crystal & system & method & remark & log10 of the net rate per site in s⁻¹ at 250 °C, ignoring competing reactions & log10 of the net rate per site in s⁻¹ at 400 °C, ignoring competing reactions & log10 of the net rate per site in s⁻¹ at 550 °C, ignoring competing reactions \\
\hline
(-111) facet of monoclinic HfO$_2$ bearing 2.3 terminal and 2.3 bridging hydroxyl (OH) groups per square nanometer & reaction MoCl5 → MoCl4* + Cl* at a full inhibitor layer of aniline (bound by aniline + OH* → C6H6N* + H2O; 4.6 per nm²), 1.31 nm² cell, gas at 10 Pa & transition-state theory on optB88-vdW//r2SCAN+rVV10 & not checked against measurements; from a constrained structure, not a true saddle; the final products' energy is unknown; with estimated vibrations & -55.2 & -43.1 & -35.3 \\